Computed values

## CuPCl in R-3m, no. 166
r²SCAN with spin–orbit coupling results
electronic band gap at the r2SCAN+SOC level: 0.22 eV